DFT results

Compound  Theory  E − E_start [eV]
Si: the Si(001) surface with 1 C, 3 O and 2 H added, structure 0c27e3  Ours   (PBEsol)  -0.30